Calculated properties

α-cristobalite SiO2(101) with 4.9 single silanols per nm², V atom (bonded to O and 3 Cl, and to O of the surface) of intact adsorbed VOCl3, coverage 0.61 per nm² by HSE06 ΔSCF on r2SCAN+rVV10 geometries (remark: its lab check passed, but had no case like this; its calibration, in a metal, may not carry over; less sure, as electrons probably drifted into a level that the hole pulls down; less sure for a transition metal in a compound) -> core-level V 2p3/2 binding energy (from the vacuum level of the adsorbate-free surface, calibrated to one measured line) 523.69 eV